According to DFT-r2SCAN, Y7GeS5 (Cmcm) has a states at the Fermi level per eV per atom of its element (Y 4d) of 0.75, a states at the Fermi level per eV per atom of its element (Ge 4s) of 0.010, a states at the Fermi level per eV per atom of its element (Ge 4p) of 0.084 and a states at the Fermi level per eV per atom of its element (S 3p) of 0.061.

According to DFT-r2SCAN, Ga8Zn6Mg (R-3) has a states at the Fermi level per eV per atom of its element (Zn 3d) of 0.012, a states at the Fermi level per eV per atom of its element (Ga 4s) of 0.096 and a states at the Fermi level per eV per atom of its element (Ga 4p) of 0.34.

At the r2SCAN+rVV10 level, Ag3PdBa2Sb4 (P-4m2) shows a states at the Fermi level per eV per atom of its element (Ba 5d) of 0.34, a states at the Fermi level per eV per atom of its element (Pd 4d) of 0.52, a states at the Fermi level per eV per atom of its element (Ag 4d) of 0.097, a states at the Fermi level per eV per atom of its element (Sb 5s) of 0.038 and a states at the Fermi level per eV per atom of its element (Sb 5p) of 0.62.

At the DFT-r2SCAN level, Sn2FeZr3Hf3 (P-62m) shows a states at the Fermi level per eV per atom of its element (Hf 5d) of 0.95, a states at the Fermi level per eV per atom of its element (Zr 4d) of 0.85, a states at the Fermi level per eV per atom of its element (Fe 3d) of 0.84, a states at the Fermi level per eV per atom of its element (Sn 5s) of 0.012 and a states at the Fermi level per eV per atom of its element (Sn 5p) of 0.18.

At the r2SCAN+rVV10 level, NiCu2Te3 (P2_1/m) shows a states at the Fermi level per eV per atom of its element (Cu 3d) of 0.25, a states at the Fermi level per eV per atom of its element (Ni 3d) of 0.88, a states at the Fermi level per eV per atom of its element (Te 5s) of 0.016 and a states at the Fermi level per eV per atom of its element (Te 5p) of 0.75.

According to DFT-r2SCAN, Rh2LaGeP (P4/nmm) has a states at the Fermi level per eV per atom of its element (La 5d) of 0.58, a states at the Fermi level per eV per atom of its element (La 4f) of 0.075, a states at the Fermi level per eV per atom of its element (Rh 4d) of 0.65, a states at the Fermi level per eV per atom of its element (Ge 4s) of 0.049, a states at the Fermi level per eV per atom of its element (Ge 4p) of 0.28 and a states at the Fermi level per eV per atom of its element (P 3p) of 0.40.

According to DFT-r2SCAN, Zn3Pd2Ti3 (Immm) has a states at the Fermi level per eV per atom of its element (Ti 3d) of 0.83, a states at the Fermi level per eV per atom of its element (Pd 4d) of 0.16 and a states at the Fermi level per eV per atom of its element (Zn 3d) of 0.011.

At the DFT-r2SCAN level, Ru2NbHf (P4/mmm) shows a states at the Fermi level per eV per atom of its element (Hf 5d) of 0.21, a states at the Fermi level per eV per atom of its element (Nb 4d) of 1.22 and a states at the Fermi level per eV per atom of its element (Ru 4d) of 0.75.

At the DFT-r2SCAN level, AgCoY2C (P4/mmm) shows a states at the Fermi level per eV per atom of its element (Y 4d) of 0.50, a states at the Fermi level per eV per atom of its element (Co 3d) of 0.54, a states at the Fermi level per eV per atom of its element (Ag 4d) of 0.040 and a states at the Fermi level per eV per atom of its element (C 2p) of 0.10.

At the DFT-r2SCAN level, LaNi2Zn (R-3m) shows a states at the Fermi level per eV per atom of its element (La 5d) of 0.58, a states at the Fermi level per eV per atom of its element (La 4f) of 0.058, a states at the Fermi level per eV per atom of its element (Ni 3d) of 0.45 and a states at the Fermi level per eV per atom of its element (Zn 3d) of 0.020.

At the DFT-r2SCAN level, CeRhIn (P-62m) shows a states at the Fermi level per eV per atom of its element (Ce 5d) of 0.67, a states at the Fermi level per eV per atom of its element (Ce 4f) of 2.91, a states at the Fermi level per eV per atom of its element (Rh 4d) of 0.34, a states at the Fermi level per eV per atom of its element (In 5s) of 0.040 and a states at the Fermi level per eV per atom of its element (In 5p) of 0.52.

According to r2SCAN+rVV10, Ag2Ba3P4 (C2/m) has a states at the Fermi level per eV per atom of its element (Ba 5d) of 0.71, a states at the Fermi level per eV per atom of its element (Ag 4d) of 0.031 and a states at the Fermi level per eV per atom of its element (P 3p) of 0.13.

According to DFT-r2SCAN, Ir4NiCo (Cmc2_1) has a states at the Fermi level per eV per atom of its element (Co 3d) of 1.13, a states at the Fermi level per eV per atom of its element (Ni 3d) of 1.14 and a states at the Fermi level per eV per atom of its element (Ir 5d) of 1.00.

At the DFT-r2SCAN level, Ta4W5Mo4 (C2/m) shows a states at the Fermi level per eV per atom of its element (Ta 5d) of 0.35, a states at the Fermi level per eV per atom of its element (W 5d) of 0.31 and a states at the Fermi level per eV per atom of its element (Mo 4d) of 0.34.

At the DFT-r2SCAN level, Al5MoTi6 (Cmmm) shows a states at the Fermi level per eV per atom of its element (Ti 3d) of 1.30, a states at the Fermi level per eV per atom of its element (Mo 4d) of 0.34 and a states at the Fermi level per eV per atom of its element (Al 3p) of 0.13.

At the DFT-r2SCAN level, NiLaP (I4_1md) shows a states at the Fermi level per eV per atom of its element (La 5d) of 0.63, a states at the Fermi level per eV per atom of its element (La 4f) of 0.064, a states at the Fermi level per eV per atom of its element (Ni 3d) of 0.33 and a states at the Fermi level per eV per atom of its element (P 3p) of 0.20.

At the DFT-r2SCAN level, Zn7PdY2 (P-4m2) shows a states at the Fermi level per eV per atom of its element (Y 4d) of 1.23, a states at the Fermi level per eV per atom of its element (Pd 4d) of 0.22 and a states at the Fermi level per eV per atom of its element (Zn 3d) of 0.011.

At the DFT-r2SCAN level, PtCuGa4 (P4/mmm) shows a states at the Fermi level per eV per atom of its element (Pt 5d) of 0.20, a states at the Fermi level per eV per atom of its element (Cu 3d) of 0.095, a states at the Fermi level per eV per atom of its element (Ga 4s) of 0.071 and a states at the Fermi level per eV per atom of its element (Ga 4p) of 0.32.

According to DFT-r2SCAN, InHfSc14 (P4/mmm) has a states at the Fermi level per eV per atom of its element (Sc 3d) of 1.14, a states at the Fermi level per eV per atom of its element (Hf 5d) of 1.08, a states at the Fermi level per eV per atom of its element (In 5s) of 0.011 and a states at the Fermi level per eV per atom of its element (In 5p) of 0.22.

According to DFT-r2SCAN, Cu4CaP2 (P4_2/mnm) has a states at the Fermi level per eV per atom of its element (Ca 3d) of 0.11, a states at the Fermi level per eV per atom of its element (Cu 3d) of 0.084 and a states at the Fermi level per eV per atom of its element (P 3p) of 0.23.

According to DFT-r2SCAN, Pt5Rh (C2/m) has a states at the Fermi level per eV per atom of its element (Rh 4d) of 1.58 and a states at the Fermi level per eV per atom of its element (Pt 5d) of 1.11.

At the DFT-r2SCAN level, HfRhAuZn (I-4m2) shows a states at the Fermi level per eV per atom of its element (Hf 5d) of 0.16, a states at the Fermi level per eV per atom of its element (Rh 4d) of 0.12, a states at the Fermi level per eV per atom of its element (Au 5d) of 0.028 and a states at the Fermi level per eV per atom of its element (Zn 3d) of 0.002.

According to DFT-r2SCAN, InTlAc2 (Fm-3m) has a states at the Fermi level per eV per atom of its element (Ac 6d) of 0.75, a states at the Fermi level per eV per atom of its element (Ac 5f) of 0.088, a states at the Fermi level per eV per atom of its element (Tl 6s) of 0.041, a states at the Fermi level per eV per atom of its element (Tl 6p) of 0.38, a states at the Fermi level per eV per atom of its element (In 5s) of 0.047 and a states at the Fermi level per eV per atom of its element (In 5p) of 0.37.

According to DFT-r2SCAN, SnIrYb (P-62m) has a states at the Fermi level per eV per atom of its element (Yb 5d) of 0.27, a states at the Fermi level per eV per atom of its element (Yb 4f) of 1.48, a states at the Fermi level per eV per atom of its element (Ir 5d) of 0.47, a states at the Fermi level per eV per atom of its element (Sn 5s) of 0.031 and a states at the Fermi level per eV per atom of its element (Sn 5p) of 0.44.